Calculated properties

We ran r2SCAN on cubic CoNi₃Si₈(100) (Pm3̄m) (outermost layer 2 Ni, subsurface 4 Si) and found that its work function Φ is 4.24 eV.
We ran r2SCAN on the (0001) surface of Hf3NbAl8 (R3m) (ending in 3 Al over Hf, Al, Hf, 3 Al and Nb) and found that its work function Φ is 4.12 eV.
We ran r2SCAN on tetragonal FeCoGa(101) (I4mm) (outermost layer Fe, subsurface Ga) and found that its work function Φ is 4.12 eV.
We ran r2SCAN on the (10-11) surface of Sc10Ge6C (P-31m) (ending in Sc over Ge) and found that its work function Φ is 3.12 eV.
We ran r2SCAN on the (001) surface of YbRh2Si2 (I4/mmm) (ending in Si over 2 Rh) and found that its work function Φ is 4.72 eV.
We ran r2SCAN on the (100) surface of NbPt2Zn (P4/mmm) (ending in 2 Pt over NbZn) and found that its work function Φ is 5.02 eV.
When the (10-11) surface of La5Bi3 (P63/mcm) (ending in Bi over La) is calculated with r2SCAN+rVV10, the work function Φ is 3.04 eV.
We ran r2SCAN on the (010) surface of Sc5Al (Cmmm) (ending in Sc over Sc and Sc) and found that its work function Φ is 3.50 eV.